First-principles data

Zn3PI3 (space group #6) by GLLB-SC => electron band mass 0.19 m₀
BiZnRbF6 (space group #149) by DFT-PBEsol => shear modulus (VRH average) 9.37 GPa, E_VRH 25.17 GPa, c11 55.16 GPa, c12 38.05 GPa, c13 16.92 GPa
Y4CS3 (space group I4/mmm) by r²SCAN+SOC => near-Fermi-level density of states (DOS, window half-width ≈ 0.2 eV) 0.294 states/eV per atom
GaIn3Sc2N6 (space group #12) by DFT (r2SCAN) (remark: without LO-TO splitting) => highest optical phonon frequency at Γ 624 cm-1